Computed values

| Crystal | Symmetry | Functional | Remark | Highest optical phonon frequency at Γ [1/cm] |
|---|---|---|---|---|
| AgAlCuPt | No. 47 | HSE06 | without LO-TO splitting | 242 |
| Cl4Rb2Zn | No. 139 | AM05 | without LO-TO splitting | 217 |
| ordered Ge0.5Si0.5O2 | No. 47 | PBEsol | without LO-TO splitting | 893 |
| α′-CoFe | - | PBEsol | without LO-TO splitting | 248 |
| ordered Sn0.2Si0.8C | No. 156 | PET-MAD-S 1.6 (machine-learned potential) | without LO-TO splitting | 935 |
| L12 Fe3Ga | - | HSE06 | without LO-TO splitting | 288 |
| ZrSi2-type HfSi2 | - | MACE-MPA-0 (machine-learned potential) | without LO-TO splitting | 393 |
| AlCl6Y | No. 5 | optB88-vdW | without LO-TO splitting | 359 |